Calculated properties

crystal & space group & method & SOC-induced valence-band spin splitting [meV] & spin-splitting parameter α of the valence band [eV Å] & spin splitting of the conduction band [meV] & spin-splitting strength α in the conduction band [eV Å] \\
\hline
cerium niobium nitride (CeNbN$_{3}$) & P2$_{1}$/m & r2SCAN+SOC & 0.00 & 0.00 & 0.00 & 0.00 \\
C$_{16}$H$_{26}$O$_{2}$S$_{2}$ & P$\bar{1}$ & r2SCAN+SOC & 0.00 & 0.00 & 0.00 & 0.00 \\